{"compound": "amorphous SiBCN (hydrogen content 8 at.%, cell composition Si₂₈B₂₄N₅₄C₈H₁₀)", "system": "reaction B-C + H2O → B-OH + H-C of one molecule with one B-C bond, lowest value found among bonds of this type", "method": "r2SCAN on r2SCAN+rVV10 geometries", "remark": "the same calculation in r2SCAN+rVV10 missed its lab check on reaction energies; the glass is a bond-switching model; this glass's gap and easiest reactions may be those of defects", "ΔrE relative to the infinitely separated molecule and glass, negative if exoergic [eV]": -2.33}
{"compound": "SiOCH model surface of methylated a-SiO₂ (2.8 Si-CH₃/nm², 1.4 OH/nm²)", "system": "reaction O-H* + Ru(cymene)(chd) → O-Ru(chd)(cymene·H)* (Ru(cymene)(chd) = (1,3-cyclohexadiene)(p-cymene)ruthenium) at a full inhibitor layer of (dimethylamino)trimethylsilane (bound by SiMe3(NMe2) + H* → SiC3H9* + C2H7N; 0.7 per nm²), 1.45 nm² periodic slab, gas held at 10 Pa", "method": "transition-state theory on r2SCAN+rVV10", "remark": "not checked against measurements; an unconfirmed saddle; one patch of a glass that a learned potential made; the product can fall back, so it assumes a further step that takes 1 s; the slab may have a lower form; with estimated vibrations", "log10 of the net rate per site in s⁻¹ at 150 °C, for this reaction in the absence of competing ones": -24.0, "log10 of the net rate per site in s⁻¹ at 250 °C, for this reaction in the absence of competing ones": -22.6, "log10 of the net rate per site in s⁻¹ at 350 °C, for this reaction in the absence of competing ones": -21.6}
{"compound": "O vacancy with two H inside, in amorphous InZnO (cation ratio In:Zn = 1:2)", "system": "site-averaged value", "method": "HSE06 (relaxed in HSE06)", "remark": "a learned potential made the glass; not checked against measurements", "lowest single-jump barrier, M–H → M′–H, charge 0 [eV]": 0.69}
{"compound": "Si(111) terminated with one H per outermost Si atom", "system": "etch step (*Si)3SiH + HF(g) → (*Si)2SiHF + *SiH (HF breaking the Si-Si back bond), 1.15 nm² surface cell", "method": "r2SCAN+rVV10", "d_Si-F (new bond, product) [Å]": 1.62, "d_Si-H (new bond, product) [Å]": 1.49}
{"compound": "hafnium zirconate", "space_group": "Cmmm, no. 65", "system": "Cr on the Hf site (Cr_Hf)", "method": "HSE", "remark": "less sure for a partly filled d or f shell; the host's gap may be too narrow; this method missed its lab check", "transition level ε(2+/+) measured from the VBM [eV]": 0.45, "transition level ε(2+/+) measured down from the CBM [eV]": 4.86, "transition level ε(+/0) measured from the VBM [eV]": 0.72, "transition level ε(+/0) measured down from the CBM [eV]": 4.60, "transition level ε(0/-) measured from the VBM [eV]": 1.23, "transition level ε(0/-) measured down from the CBM [eV]": 4.09}
{"compound": "monoclinic diarsenic triselenide", "space_group": "P2₁/c, no. 14", "system": "Cl on the Se site (Cl_Se), Wyckoff position 4e, coordinated by 2 As at 2.41 Å on average", "method": "r2SCAN+rVV10", "no. of unpaired e⁻ (charge +1)": 0.0, "no. of unpaired e⁻ (charge 0)": 1, "no. of unpaired e⁻ (charge -1)": 0.0, "Cl local moment for q = 0 (PAW sphere) [μB]": 0.03}
{"compound": "elementary step acac* + CH₃CH₂OH* -> Hacac* + CH₃CH₂O* on the Ni(111) surface", "system": "Hacac: acetylacetone (enol), acac: acetylacetonate", "method": "RPBE//rev-vdW-DF2", "remark": "not checked against measurements", "reaction energy at infinite separation of the adsorbed species [eV]": -0.07}
{"compound": "Σ3 CSL asymmetric tilt boundary in bcc Mo (GB planes (551̄) and (117), rotation axis [11̄0])", "method": "r2SCAN + Landauer transport", "remark": "this method missed its lab check; may not be converged", "specific resistance [fΩ m²]": 0.909, "R̄ (incident from (551̄) grain) [%]": 51.0, "R̄ (incident from (117) grain) [%]": 53.5, "ballistic Landauer conductance per unit area [×10¹⁵ S/m²]": 0.5749}
{"compound": "rock salt GaN with Mg on 12.5% of the cation sites and Hf on 12.5% of the cation sites", "system": "stress-free, one quasi-random Ga36Mg6Hf6N48 cell", "method": "GGA-PBEsol", "remark": "the same calculation in HSE06 missed its lab check", "calculated energy gap (counting any defect levels) [eV]": 1.42}
{"compound": "gallium monoarsenide", "system": "N-H pair (N_As–Hᵢ), charge state +1, C_3v symmetry", "method": "HSE06 at r2SCAN's lattice", "defect bond length d_H-N from a single-k-point calculation in the 64-site supercell [Å]": 1.023}
{"compound": "Li atom inserted into amorphous In₂O₃", "system": "+1 charge state, Fermi level at the middle of the gap, averaged over supercells using the most stable site in each", "method": "HSE06 on r2SCAN geometries", "remark": "not checked against measurements; a learned potential made the glass", "solution energy with a gas-phase Li atom as reference [eV]": -5.24}
{"compound": "bare W(110)", "system": "reaction Hf(NMe2)4 → C8H23HfN4* + H* (by C-H scission; Hf(NMe2)4 = tetrakis(dimethylamido)hafnium) at a full inhibitor layer of 1,2-ethanedithiol (bound by ethanedithiol → C2H4* + 2 S* + H2; 2.0 per nm²), 1.48 nm² cell, gas at 10 Pa", "method": "transition-state theory on r2SCAN+rVV10", "remark": "not checked against measurements; assumes that the H is carried off; the inhibitors move aside, over an unknown barrier; with estimated vibrations", "log10 of the net rate per site in s⁻¹ at 150 °C, for this reaction in the absence of competing ones": 2.9, "log10 of the net rate per site in s⁻¹ at 250 °C, for this reaction in the absence of competing ones": 1.1, "log10 of the net rate per site in s⁻¹ at 350 °C, for this reaction in the absence of competing ones": -0.1}